Compound, Symmetry, Method, Result
RhAuBi2, P-3m1, r²SCAN, mean Bader basin volume (Rh) 19.2 Å³; mean Bader basin volume (Au) 24.1 Å³; mean Bader basin volume (Bi) 25.3 Å³
LaAgIn, P-62m, r²SCAN, mean Bader basin volume (La) 24.4 Å³; mean Bader basin volume (Ag) 26.0 Å³; mean Bader basin volume (In) 27.3 Å³